- ScIrPdGa in F-43m: DFT-r2SCAN unscreened plasma energy of free electrons 5.54 eV, lowest plasmon 13.95 eV, plasmonic quality −ε1/ε2 at 633 nm 0.01, sunlight absorbed by an opaque piece 42 %, daylight through a 10 nm film 38 %, mean interband ε2 from 800 to 2500 nm 29
- Ca2Rh2In3 in C2/m: DFT-r2SCAN unscreened plasma energy of free electrons 3.65 eV, least unscreened plasma energy over polarisations 2.82 eV, lowest plasmon 11.95 eV, plasmonic quality −ε1/ε2 at 633 nm 0.12, sunlight absorbed by an opaque piece 42 %, daylight through a 10 nm film 32 %
- ZrMnNi4 in F-43m: DFT-r2SCAN unscreened plasma energy of free electrons 3.22 eV, lowest plasmon 9.12 eV, plasmonic quality −ε1/ε2 at 633 nm 0.56, sunlight absorbed by an opaque piece 36 %, daylight through a 10 nm film 23 %, mean interband ε2 from 800 to 2500 nm 55
- YZr5Zn6 in Immm: DFT-r2SCAN unscreened plasma energy of free electrons 2.63 eV, least unscreened plasma energy over polarisations 2.46 eV, lowest plasmon 14.85 eV, sunlight absorbed by an opaque piece 46 %, daylight through a 10 nm film 20 %, width of hyperbolic range 0.00 eV
- Ca6Pd5Sn in Immm: DFT-r2SCAN unscreened plasma energy of free electrons 3.42 eV, least unscreened plasma energy over polarisations 3.01 eV, lowest plasmon 10.17 eV, plasmonic quality −ε1/ε2 at 633 nm 1.3, sunlight absorbed by an opaque piece 32 %, daylight through a 10 nm film 47 %
- Ba2Cd3In in Cm: DFT-r2SCAN unscreened plasma energy of free electrons 2.75 eV, least unscreened plasma energy over polarisations 2.25 eV, lowest plasmon 8.35 eV, plasmonic quality −ε1/ε2 at 633 nm 0.33, sunlight absorbed by an opaque piece 42 %, daylight through a 10 nm film 34 %
- Zr3Ag5 in P4/mmm: DFT-r2SCAN unscreened plasma energy of free electrons 3.66 eV, least unscreened plasma energy over polarisations 3.33 eV, lowest plasmon 9.36 eV, plasmonic quality −ε1/ε2 at 633 nm 0.67, sunlight absorbed by an opaque piece 32 %, daylight through a 10 nm film 23 %
- Mg2Zr2GaAl in P-6m2: DFT-r2SCAN unscreened plasma energy of free electrons 2.35 eV, least unscreened plasma energy over polarisations 2.15 eV, lowest plasmon 15.07 eV, sunlight absorbed by an opaque piece 47 %, daylight through a 10 nm film 24 %, width of hyperbolic range 0.00 eV